First-principles data

Q: What does DD-RSH-CAM give for Si-site Rh (Rh_Si) in 4H-silicon carbide (on the 2b site with 4 C neighbours at a mean 1.89 Å)?
A: The highest stable charge q is 1 e and the q_min (lowest stable charge state) is -2 e.

Q: What does DFT-HSE06 give for the Co interstitial (Co_i) in baddeleyite (zirconia) (remark: a lower state may be missing; this method missed its lab check)?
A: The highest stable charge q is 3 e and the q_min (lowest stable charge state) is -1 e.

Q: What does r2SCAN with HSE06 band edges give for La-site Sc (Sc_La) in A-lanthanum oxide (remark: the carriers may be the host's own; a charge may not be stable; a further charge may be stable)?
A: The highest stable charge q is 2 e.

Task: estimate the r2SCAN+rVV10 with HSE06 band edges result for the Mg interstitial (Mg_i) in 2H-molybdenum disulfide (remark: a further charge may be stable; a lower state may be missing).
Answer: highest stable charge q 2 e and q_min (lowest stable charge state) 0.00 e